First-principles data

With HISS, we obtain for a (010)-oriented film of PtZr$_2$Ge (about 8 Å thick (on the ordered crystal's own axes), with Ag for the outermost Pt) a work function of 3.66 eV. Calculations on the $\mathrm{Se_{O}}$ defect in monoclinic ZnNaKO$_2$ (C2/c) (25% Se) with HSE yield a mean distance from the doped site to its 4 nearest neighbours of 2.875 Å and a change in volume per atom of 28.88 %.